{"formula": "HfZrS4", "sg": "P2/m", "case": "+4.5% shear strain between [010] and [100]", "xc": "PBE+D3(BJ)", "lowest zone-center optical phonon frequency (negative if imaginary) [cm-1]": 64.19}